Computed values

We ran r2SCAN with HSE06 band edges on Mg_Al in AlZnPSe in R3m, no. 160 (in the growth that favours it most) (remark: further charges may be stable) and found that its formation energy (EF = Eg/2) is 0.69 eV. When Zr_Nd in NdI3O9 in P2_1/c, no. 14 is calculated with r2SCAN with HSE06 band edges, the zero-phonon line for hole capture in charge state -1 is 2.82 eV, the lattice reorganization energy λ (h⁺ capture, initial q = -1) is 1.37 eV, the average phonon energy for hole capture in charge state -1 is 39 meV, the classical hole capture barrier (q = -1) is 0.39 eV, the emission peak energy for radiative hole capture in charge state -1 is 1.45 eV and the PL FWHM (300 K, hole capture, initial charge -1) is 0.68 eV. When the C15 Ir2Sr(311) surface (outermost layer a half layer of Ir, subsurface Sr) is calculated with DFT (r2SCAN), the E_vac − EF is 3.31 eV. When the Bi4Sb3Te(100) surface in Pm, no. 6 (outermost layer 0.5 Te (out of SbTe), subsurface 2 Bi) is calculated with r2SCAN+rVV10, the E_vac − EF is 4.33 eV.